AsPSe$_3$ (P3) by r2SCAN+rVV10 => density 4.76 g/cm³, energy above competing phases 72 meV/atom, cohesive energy 2.97 eV/atom
Zn2PCl (I-42d) by r2SCAN+rVV10 => density 3.81 g/cm³, energy above competing phases 23 meV/atom, cohesive energy 2.73 eV/atom
As$_2$Se$_3$ (R$\bar{3}$m) by rev-vdW-DF2 => density 5.54 g/cm³, energy above competing phases -31 meV/atom; vs experiment: As2Se3 (amorphous): density 4.6 g/cm³
HgPb$_3$ (Pm$\bar{3}$m) by r2SCAN meta-GGA => density 11.61 g/cm³, energy above competing phases 22 meV/atom, cohesive energy 2.21 eV/atom, states at Fermi level 0.46 per eV per atom
Rb$_2$Sn$_2$Te$_3$ (I2$_1$3) by DFT (PBE) => density 3.62 g/cm³, energy above competing phases 66 meV/atom, cohesive energy 2.74 eV/atom
SmMnO3 (Pnma) by r2SCAN meta-GGA => density 7.18 g/cm³, energy above competing phases -54 meV/atom
Yb2GaSi2 (P4/mbm) by r2SCAN meta-GGA => density 7.85 g/cm³, energy above competing phases 45 meV/atom, cohesive energy 3.87 eV/atom, states at Fermi level 0.85 per eV per atom
PtO$_2$ (Pnma) by r2SCAN meta-GGA => density 10.68 g/cm³, energy above competing phases 41 meV/atom, cohesive energy 4.37 eV/atom; vs experiment: PtO2 (phase not stated): density 10200 kg/m³, or 10.2 g/cm³ (298 K)
Rb$_2$SrGeO$_4$ (Pc) by r2SCAN meta-GGA => density 3.97 g/cm³, cohesive energy 4.47 eV/atom
ScCuBe$_4$ (P$\bar{6}$m2) by r2SCAN meta-GGA => density 3.61 g/cm³, energy above competing phases 9 meV/atom, cohesive energy 4.06 eV/atom, states at Fermi level 0.33 per eV per atom
Ti2AlB2 (Cmmm) by r2SCAN meta-GGA => density 4.23 g/cm³, cohesive energy 5.88 eV/atom, states at Fermi level 0.329 per eV per atom
Pd$_2$AgH$_2$ (I4/mmm) by DFT (PBEsol) => density 10.62 g/cm³, states at Fermi level 0.18 per eV per atom
Ba$_4$GeTe$_2$ (Cc) by r2SCAN meta-GGA => density 5.19 g/cm³, energy above competing phases 24 meV/atom, cohesive energy 3.83 eV/atom
Re$_2$AlSi (P2$_1$) by r2SCAN meta-GGA => density 12.66 g/cm³, cohesive energy 6.07 eV/atom, states at Fermi level 0.623 per eV per atom
NaGaOSe (P6$_3$/m) by r2SCAN meta-GGA => density 2.94 g/cm³, energy above competing phases 3 meV/atom, cohesive energy 3.86 eV/atom
Ba$_2$CuIrN$_2$ (Pmmm) by r2SCAN meta-GGA => density 7.68 g/cm³, cohesive energy 4.64 eV/atom, states at Fermi level 0.30 per eV per atom
Mo$_2$SBr$_2$ (Cmcm) by r2SCAN+rVV10 => density 5.54 g/cm³, energy above competing phases -30 meV/atom, cohesive energy 4.43 eV/atom; vs experiment: density 5.656 g/cm³ (single crystal, 297 K, X-ray density, single-crystal XRD)
ZnBeSi$_2$O$_6$ (C222) by r2SCAN meta-GGA => density 3.06 g/cm³, cohesive energy 5.89 eV/atom
Ba$_3$SrNb$_2$O$_9$ (P6$_3$/m) by r2SCAN+rVV10 => density 5.63 g/cm³, energy above competing phases -18 meV/atom, cohesive energy 6.43 eV/atom
K$_3$Ca$_2$Cu$_2$ (P$\bar{6}$m2) by r2SCAN meta-GGA => density 1.77 g/cm³, energy above competing phases 44 meV/atom, cohesive energy 2.09 eV/atom, states at Fermi level 0.61 per eV per atom
antiperovskite Rb3AuO (Pm-3m) by r2SCAN meta-GGA => density 4.67 g/cm³, energy above competing phases 15 meV/atom, cohesive energy 2.45 eV/atom
CuSe (P$\bar{6}$m2) by r2SCAN meta-GGA => density 5.95 g/cm³, cohesive energy 3.39 eV/atom, states at Fermi level 0.29 per eV per atom; vs experiment: CuSe (P63/mmc): cohesive energy 603 kJ/mol (heats of formation); CuSe (klockmannite (α), P63/mmc): density 5.99 g/cm³
AgAlI$_4$ (I4$_1$/a) by r2SCAN+rVV10 => density 4.68 g/cm³, energy above competing phases -28 meV/atom, cohesive energy 2.73 eV/atom
Li$_2$Tm$_2$Zn$_{15}$ (R$\bar{3}$m) by r2SCAN meta-GGA => density 7.61 g/cm³, energy above competing phases -5 meV/atom, states at Fermi level 0.30 per eV per atom